Computed values

Formula  Functional  Calculated band gap [eV]
stannite-type CuZn2GaSe4  r2SCAN+rVV10  1.08